{"formula": "cadmium zinc selenide (Cd4ZnSe5)", "sg": "#160", "case": "conduction electrons", "xc": "HSE06 with spin–orbit coupling", "Seebeck coefficient at 900 K (doping 1e+18 per cm³) [μV/K]": -368, "Seebeck coefficient at 900 K (doping 1e+19 per cm³) [μV/K]": -184, "Seebeck coefficient at 900 K (doping 1e+20 per cm³) [μV/K]": -61}
{"formula": "B2 ZrRu", "sg": "#221", "case": "conduction electrons", "xc": "r²SCAN with spin–orbit coupling", "remark": "The undoped crystal's own electrons and holes change the coefficient by 10 μV/K or more up to 10²¹ per cm³ at 300 K, up to 10²¹ at 600 K and up to 10²¹ at 900 K, and the second set's often at heavier doping and lower temperature too. Those values, of which some even have their sign reversed, hang on the overlap, and on giving electrons and holes the same relaxation time. HSE06 gives these bands no gap", "Seebeck coefficient at 900 K (doping 1e+18 per cm³) [μV/K]": 8, "Seebeck coefficient at 900 K (doping 1e+19 per cm³) [μV/K]": 8, "Seebeck coefficient at 900 K (doping 1e+20 per cm³) [μV/K]": 8, "Seebeck coefficient at 900 K (doping 1e+21 per cm³) [μV/K]": 4}
{"formula": "barium tantalum sulfide (Ba3Ta2S8)", "sg": "#10", "case": "holes", "xc": "HSE06 with spin–orbit coupling", "Seebeck coefficient at 900 K (doping 1e+18 per cm³) [μV/K]": 646, "Seebeck coefficient at 900 K (doping 1e+19 per cm³) [μV/K]": 450, "Seebeck coefficient at 900 K (doping 1e+20 per cm³) [μV/K]": 259, "Seebeck coefficient at 900 K (doping 1e+21 per cm³) [μV/K]": 118}
{"formula": "sodium monoxide", "sg": "#225", "case": "conduction electrons", "xc": "r²SCAN with spin–orbit coupling", "Seebeck coefficient at 900 K (doping 1e+18 per cm³) [μV/K]": -510, "Seebeck coefficient at 900 K (doping 1e+19 per cm³) [μV/K]": -314, "Seebeck coefficient at 900 K (doping 1e+20 per cm³) [μV/K]": -137}
{"formula": "zinc(II) oxalate", "sg": "#14", "case": "conduction electrons", "xc": "HSE06 with spin–orbit coupling", "Seebeck coefficient at 900 K (doping 1e+18 per cm³) [μV/K]": -842, "Seebeck coefficient at 900 K (doping 1e+19 per cm³) [μV/K]": -644, "Seebeck coefficient at 900 K (doping 1e+20 per cm³) [μV/K]": -446, "Seebeck coefficient at 900 K (doping 1e+21 per cm³) [μV/K]": -247}
{"formula": "O8 P1 V1 Y2", "sg": "#119", "case": "holes", "xc": "HSE06 with spin–orbit coupling", "Seebeck coefficient at 900 K (doping 1e+18 per cm³) [μV/K]": 868, "Seebeck coefficient at 900 K (doping 1e+19 per cm³) [μV/K]": 669, "Seebeck coefficient at 900 K (doping 1e+20 per cm³) [μV/K]": 471, "Seebeck coefficient at 900 K (doping 1e+21 per cm³) [μV/K]": 277}
{"formula": "F2 La1 S2 Y1", "sg": "#99", "case": "conduction electrons", "xc": "r²SCAN with spin–orbit coupling", "Seebeck coefficient at 900 K (doping 1e+18 per cm³) [μV/K]": -550, "Seebeck coefficient at 900 K (doping 1e+19 per cm³) [μV/K]": -353, "Seebeck coefficient at 900 K (doping 1e+20 per cm³) [μV/K]": -168}
{"formula": "silver indium selenide (AgIn3Se5)", "sg": "#1", "case": "conduction electrons", "xc": "r²SCAN with spin–orbit coupling", "Seebeck coefficient at 900 K (doping 1e+18 per cm³) [μV/K]": -374, "Seebeck coefficient at 900 K (doping 1e+19 per cm³) [μV/K]": -196, "Seebeck coefficient at 900 K (doping 1e+20 per cm³) [μV/K]": -72}
{"formula": "strontium aluminum antimonide (Sr3AlSb3)", "sg": "#64", "case": "holes", "xc": "r²SCAN with spin–orbit coupling", "remark": "The undoped crystal's own electrons and holes change the coefficient by 10 μV/K or more up to 10¹⁹ per cm³ at 900 K, and the second set's often at heavier doping and lower temperature too. Those values hang on the gap, and on giving electrons and holes the same relaxation time. r2SCAN usually makes a gap too narrow. HSE06 gives these bands a gap of 0.83 eV", "Seebeck coefficient at 900 K (doping 1e+18 per cm³) [μV/K]": 147, "Seebeck coefficient at 900 K (doping 1e+19 per cm³) [μV/K]": 398, "Seebeck coefficient at 900 K (doping 1e+20 per cm³) [μV/K]": 228, "Seebeck coefficient at 900 K (doping 1e+21 per cm³) [μV/K]": 66}
{"formula": "Ba1 Cu1 La1 Se2 Te1", "sg": "#63", "case": "holes", "xc": "r²SCAN with spin–orbit coupling", "remark": "The undoped crystal's own electrons and holes change the coefficient by 10 μV/K or more up to 10¹⁸ per cm³ at 900 K, and the second set's often at heavier doping and lower temperature too. Those values hang on the gap, and on giving electrons and holes the same relaxation time. r2SCAN usually makes a gap too narrow. HSE06 gives these bands a gap of 1.56 eV", "Seebeck coefficient at 900 K (doping 1e+18 per cm³) [μV/K]": 652, "Seebeck coefficient at 900 K (doping 1e+19 per cm³) [μV/K]": 467, "Seebeck coefficient at 900 K (doping 1e+20 per cm³) [μV/K]": 275, "Seebeck coefficient at 900 K (doping 1e+21 per cm³) [μV/K]": 116}
{"formula": "GaSiS3", "sg": "P-31m", "case": "holes", "xc": "HSE06 with spin–orbit coupling", "Seebeck coefficient at 900 K (doping 1e+18 per cm³) [μV/K]": 760, "Seebeck coefficient at 900 K (doping 1e+19 per cm³) [μV/K]": 561, "Seebeck coefficient at 900 K (doping 1e+20 per cm³) [μV/K]": 362, "Seebeck coefficient at 900 K (doping 1e+21 per cm³) [μV/K]": 162}
{"formula": "barium calcium oxide (BaCa2O3)", "sg": "#164", "case": "conduction electrons", "xc": "HSE06 with spin–orbit coupling", "Seebeck coefficient at 900 K (doping 1e+18 per cm³) [μV/K]": -686, "Seebeck coefficient at 900 K (doping 1e+19 per cm³) [μV/K]": -488, "Seebeck coefficient at 900 K (doping 1e+20 per cm³) [μV/K]": -293, "Seebeck coefficient at 900 K (doping 1e+21 per cm³) [μV/K]": -118}
{"formula": "BaAg2SiSe4", "sg": "I-42m", "case": "holes", "xc": "HSE06 with spin–orbit coupling", "Seebeck coefficient at 900 K (doping 1e+18 per cm³) [μV/K]": 531, "Seebeck coefficient at 900 K (doping 1e+19 per cm³) [μV/K]": 335, "Seebeck coefficient at 900 K (doping 1e+20 per cm³) [μV/K]": 157}
{"formula": "Cu2 S1 Se3 Si1 Zn1", "sg": "#8", "case": "holes", "xc": "r²SCAN with spin–orbit coupling", "remark": "The undoped crystal's own electrons and holes change the coefficient by 10 μV/K or more up to 10¹⁸ per cm³ at 900 K, and the second set's often at heavier doping and lower temperature too. Those values hang on the gap, and on giving electrons and holes the same relaxation time. r2SCAN usually makes a gap too narrow. HSE06 gives these bands a gap of 1.75 eV", "Seebeck coefficient at 900 K (doping 1e+18 per cm³) [μV/K]": 669, "Seebeck coefficient at 900 K (doping 1e+19 per cm³) [μV/K]": 554, "Seebeck coefficient at 900 K (doping 1e+20 per cm³) [μV/K]": 361, "Seebeck coefficient at 900 K (doping 1e+21 per cm³) [μV/K]": 187}
{"formula": "As4 Ge1 Hg2 Si1", "sg": "#82", "case": "holes", "xc": "r²SCAN with spin–orbit coupling", "remark": "The undoped crystal's own electrons and holes change the coefficient by 10 μV/K or more up to 10¹⁹ per cm³ at 300 K, up to 10¹⁹ at 600 K and up to 10²⁰ at 900 K, and the second set's often at heavier doping and lower temperature too. Those values, of which some even have their sign reversed, hang on the gap, and on giving electrons and holes the same relaxation time. r2SCAN usually makes a gap too narrow", "Seebeck coefficient at 900 K (doping 1e+18 per cm³) [μV/K]": -39, "Seebeck coefficient at 900 K (doping 1e+19 per cm³) [μV/K]": 36, "Seebeck coefficient at 900 K (doping 1e+20 per cm³) [μV/K]": 207, "Seebeck coefficient at 900 K (doping 1e+21 per cm³) [μV/K]": 107}
{"formula": "Ag1 As1 S1", "sg": "#62", "case": "conduction electrons", "xc": "HSE06 with spin–orbit coupling", "Seebeck coefficient at 900 K (doping 1e+18 per cm³) [μV/K]": -231, "Seebeck coefficient at 900 K (doping 1e+19 per cm³) [μV/K]": -418, "Seebeck coefficient at 900 K (doping 1e+20 per cm³) [μV/K]": -252, "Seebeck coefficient at 900 K (doping 1e+21 per cm³) [μV/K]": -81}